DFT results

With LAK on r2SCAN geometries, we obtain for a Zn atom (bonded to 4 O; 2.60 Å from the defect) at interstitial H (charge -1; as a hydroxyl; nearest metals Ga at 2.6 Å, Zn at 2.6 Å, Zn at 2.7 Å, In at 3.0 Å and Ga at 3.2 Å) in amorphous form of InGaZnO4 (remark: such values missed their lab check; a learned potential made the glass; it may ionize in a larger cell; metals trap two of the electrons, and in HSE06 such forms are almost never as stable as charge +1; includes a lasting rearrangement of the glass) a quadrupole coupling C_Q of ⁶⁷Zn of 24.5 MHz.